We ran r2SCAN on Ni2FeMn in P4/mmm and found that its magnetization M is 0.00 μ_B/atom.